Computed values

Ti substituting for Al at the (101)[010] symmetric tilt grain boundary in θ-CuAl2, one solute atom per 0.92 nm²
functional: GGA-PBEsol
remark: not checked against measurements; a lower structure of the clean boundary exists
segregation energy from a substitutional site in bulk CuAl2 (negative if bound) (most stable site): -0.09 eV